Task: estimate the r2SCAN result for orthorhombic Sc₅AsSe₄ in Immm.
Answer: average partial charge on scandium by Bader partitioning 1.60 e, average partial charge on arsenic by Bader partitioning -1.87 e and average partial charge on selenium by Bader partitioning -1.54 e

Task: estimate the r2SCAN result for tetragonal LiTaO₃ (lithium tantalate) in P4mm.
Answer: bulk elastic modulus 156 GPa
When LiTaO3 (trigonal, R3c) is measured, the bulk modulus is 126.36 GPa (298 K, adiabatic, Hill average of single-crystal elastic constants).

Q: What does r2SCAN give for triclinic RhNi₇Fe₄ in P1̄?
A: The average volume per atom is 11.3 Å^3/atom.

Task: estimate the r2SCAN+SOC result for monoclinic Rb₂H₂P₂O₆·2H₂O in P2₁/c.
Answer: hole-band spin splitting 0.00 meV, valence-band spin-splitting coefficient α 0.00 eV Å, spin splitting of the conduction band 0.00 meV and conduction-band spin-splitting coefficient α 0.00 eV Å

Task: estimate the r2SCAN result for the 121Sb Mössbauer spectrum of AgIrSbO6 in P-31c.
Answer: δ_IS (Sb, rel. to InSb) 6.01 mm/s, nuclear quadrupole coupling constant of antimony -2.85 mm/s, EFG tensor eigenvalue V_zz for Sb 6.50 ×10²¹ V/m² and asymmetry parameter η of the Sb EFG tensor 0.12

Task: estimate the r2SCAN result for triclinic ZnMg₂Si₂ in P1̄.
Answer: average Bader volume per Mg atom 6.7 Å³, average Bader volume per Zn atom 17.0 Å³ and average Bader volume per Si atom 29.3 Å³

Q: What does r2SCAN+rVV10 give for MgSnAsP in Cc?
A: The energy separation between the two highest valence bands is 0.05 eV.

Q: What does r2SCAN+rVV10 give for triclinic NpAgH₂Cl₈ in P1̄?
A: The average partial charge on silver by Bader partitioning is 0.66 e, the average partial charge on neptunium by Bader partitioning is 2.35 e, the average partial charge on hydrogen by Bader partitioning is 0.35 e and the average partial charge on chlorine by Bader partitioning is -0.47 e.

Q: What does r2SCAN+rVV10 give for monoclinic CdF₂·2H₂O in C2/m?
A: The EFG tensor eigenvalue V_zz for H is 3.42 ×10²¹ V/m², the asymmetry parameter η of the H EFG tensor is 0.15, the absolute value of the nuclear quadrupole coupling constant of hydrogen is 0.236 MHz, the max. NQR freq. (H) is 0.186 MHz, the EFG tensor eigenvalue V_zz for F is -3.03 ×10²¹ V/m² and the asymmetry parameter η of the F EFG tensor is 0.85.

Task: estimate the r2SCAN+rVV10 result for monoclinic CaSr₅S₆ in C2/m.
Answer: hole effective mass along [010] 0.92 mₑ, hole mass parallel to the c-axis 0.93 mₑ and effective mass of holes normal to the (100) plane 0.94 mₑ

Q: What does r2SCAN give for rhombohedral BiSc₃B₄O₁₂ in R32?
A: The bulk elastic modulus is 162 GPa.

Q: What does r2SCAN give for monoclinic Zn₂CuMg₈ in C2/m?
A: The reflectance (λ = 450 nm) is 85 %, the reflectance (λ = 550 nm) is 84 %, the reflectance (λ = 633 nm) is 82 % and the reflectance (λ = 650 nm) is 82 %.

Task: estimate the r2SCAN+U result for tetragonal Cu₂CeRbF₈ in I422.
Answer: total magnetic moment per atom 0.08 μB per atom

Q: What does r2SCAN give for trigonal NbTiInO₆ in P3̄1c?
A: The electronic band gap at the r2SCAN level without SOC is 3.01 eV.

Q: What does r2SCAN+rVV10 give for Cs2ZnGeCl6 in Fm-3m?
A: The energy separation between the two highest valence bands is 1.23 eV.

Q: What does r2SCAN give for orthorhombic Co₂CaSbN in Cmcm?
A: The maximum spin moment within an atomic sphere is 1.08 μ_B and the energy of the lowest competing magnetic order relative to the lowest altermagnetic order is -62 meV per magnetic atom.